crystal; symmetry; theory; result
monoclinic BaBiCr2O8; C2/m; r²SCAN+U; "absolute value of the spin moment μ_S at the Cr site (SOC included) 0.41 μ_B; net spin moment with SOC 0.98 μB per formula unit"
orthorhombic AuRh5Ti6; Immm; r2SCAN; DOS at E_F with SOC 0.90 per eV per atom
monoclinic CdNp3O12Tl2; C2/m; r2SCAN; "Np–O nearest-neighbor distance 1.87 Å; Cd–O nearest-neighbor distance 2.24 Å; Tl–O nearest-neighbor distance 2.83 Å"
tetragonal Br6OsTl2; I4/mmm; r²SCAN+rVV10; normalized first moment of the occupied Br 4p projected density of states about the VBM -2.94 eV
ErRhGa; Pnma; r2SCAN; "⟨V_Bader⟩(Er) 15.4 Å3; ⟨V_Bader⟩(Rh) 23.0 Å3; ⟨V_Bader⟩(Ga) 16.5 Å3"
BaCmSi4N7; P63mc; r2SCAN; m_e* 0.50 m0
monoclinic C6H11N3O3; P21; r²SCAN+rVV10; "effective hole mass along a direction 5° from the a axis 1.9 m0; effective mass of holes at 5° to the ab-plane normal 5.1 m0; effective mass of holes in the b direction 18 m0"
tetragonal MnRh4Ru; P4/mmm; r2SCAN; DOS at E_F 1.03 per eV per atom
orthorhombic BiSbTi4; Cmmm; r2SCAN; DOS at E_F with SOC 0.64 per eV per atom
GeVMoO6; Pc; r²SCAN+U; formation enthalpy -2.13 eV/atom
hexagonal AlPdY; P-62m; r2SCAN; "unscreened free-electron (Drude) plasma energy 3.92 eV; smallest eigenvalue of the unscreened plasma frequency tensor 3.13 eV; energy of the lowest-lying plasmon 13.72 eV; −ε_1/ε_2 at 633 nm 0.14; solar absorptance at zero transmittance 41 %; visible light transmittance of a 10 nm film 33 %"
tetragonal Ir4MgNb3; P4/mmm; r2SCAN; "reflectivity for light of wavelength 450 nm 59 %; reflectivity for light of wavelength 550 nm 58 %; reflectivity for light of wavelength 633 nm 54 %; reflectivity for light of wavelength 650 nm 54 %"
monoclinic BiLa6P2Se3; C2/m; r²SCAN+rVV10; DOS at E_F with SOC 0.39 per eV per atom
cubic CrNbRuTa; F-43m; r2SCAN; "elastic constant C11 470 GPa; elastic constant C12 139 GPa; elastic constant C44 78.3 GPa"
monoclinic BaIr2Si9; C2/c; r2SCAN; "Pugh ratio (K/G) 1.51; longitudinal sound velocity 6.32 km/s; transverse wave speed c_T 3.74 km/s; average speed of sound 4.15 km/s; Debye temperature θ_D 477 K; minimum lattice thermal conductivity 1.1 W/m·K"
rhombohedral Cu2O24P6TeTi3; R3; HSE06; "calculated lowest direct bandgap 2.12 eV; calculated E_g (with SOC) 2.09 eV; calculated SOC-corrected minimum direct gap 2.09 eV"
trigonal CeNa2P2; P-3m1; r²SCAN shifted to the HSE06 gap; "long-wavelength refractive index 3.04; electronic contribution to the dielectric constant 9.24; real part of the complex refractive index at 589 nm 3.67; long-wavelength Δn 0.534; birefringence value (Δn) at λ = 589 nm 0.621; threshold energy for direct absorption of 1 per micrometer 1.81 eV"
Cs3UCl8; P63mc; r²SCAN+U; "convex hull distance ΔE_hull 21 meV per atom; theoretical density 3.69 g/cm^3"
orthorhombic PdPt2Sc5; Pbam; r2SCAN; "per-atom electron population of the occupied Sc(3d) states 1.8; E_F-referenced center of mass of the occupied Sc 3d partial DOS -2.10 eV; per-atom electron population of the occupied Pd(4d) states 9.3; E_F-referenced center of mass of the occupied Pd 4d partial DOS -4.07 eV; per-atom electron population of the occupied Pt(5d) states 9.0; E_F-referenced center of mass of the occupied Pt 5d partial DOS -3.69 eV"
C12H10Cl3NO3S; P21/m; r²SCAN+rVV10; volume 11.4 Å3/atom
monoclinic Ga4Ru2Zr3; C2/m; r2SCAN; "elastic constant C11 169 GPa; elastic constant C12 133 GPa; elastic constant C13 78.9 GPa; elastic constant C22 217 GPa; elastic constant C23 96.6 GPa; elastic constant C33 241 GPa"
tetragonal Ga8Sc2Zn; P4/mmm; r2SCAN; volume 17.3 Å3/atom
orthorhombic CaInSb; Cmcm; r²SCAN+rVV10; "⟨V_Bader⟩(Ca) 15.6 Å3; ⟨V_Bader⟩(In) 29.3 Å3; ⟨V_Bader⟩(Sb) 47.2 Å3"
monoclinic P4Pd4Ti2Zr; Pm; HSE06; calculated VBM–CBM gap 0.00 eV